DFT results

Calculations on phosphorus on the selenium site (6-fold site) in Rb2BaSn2Se4 [C2/m, No. 12] (sublattice concentration 1/12) with PBEsol yield a substitutional energy of 1.76 eV.
Calculations on Cd substituting for Sc in ScAlO3 perovskite [Pnma] (1 in 8) with PBEsol yield a substitutional energy of 8.14 eV.
Calculations on silver on the titanium site in orthorhombic CaTiO3 [Pnma, No. 62] (sublattice concentration 1/8) with r2SCAN+rVV10 yield a substitutional energy of 11.66 eV.
With rVV10, we obtain for selenium on the phosphorus site (3-fold site) in RhNiP [P31m, No. 157] (sublattice concentration 1/9) (remark: doubtful: it includes the strain energy of another functional's geometry) a substitutional energy of 1.41 eV.
With SevenNet-l3i5 (machine-learned potential), we obtain for scandium on the platinum site in 1T-PtS2 (sublattice concentration 1/9) (remark: doubtful: it includes the strain energy of another functional's geometry) a substitutional energy of -2.81 eV.
With HSE06, we obtain for lead on the copper site (site 2 of 2) in Cu2ZnSiS4 [Pc, No. 7] (sublattice concentration 1/8) a substitutional energy of 2.93 eV.
With PBEsol, we obtain for antimony on the nitrogen site in Ga4NPAs2 [Pmm2, No. 25] (sublattice concentration 1/4) a substitutional energy of -0.08 eV.
With optB88-vdW, we obtain for tin on the aluminum site (site 2 of 7) in WAl4 [Cm, No. 8] (sublattice concentration 1/24) (remark: doubtful: it includes the strain energy of another functional's geometry) a substitutional energy of 1.21 eV.